Simulation summary

InAlP2 (P-4m2) with Mg on 12.5% of the In sites (1.4×10²¹ cm⁻³), ordered alloy, periodic array of neutral dopants, at the undoped r2SCAN lattice, no spin-orbit coupling by HSE06 on r2SCAN geometries (remark: not checked against measurements) → Fermi level depth below the valence band maximum (undoped host, rigid-band approximation, same hole concentration) 0.306 eV, Fermi-level DOS of the undoped crystal in the rigid-band approximation (RBA) at the same hole density p 9e+21 per eV per cm³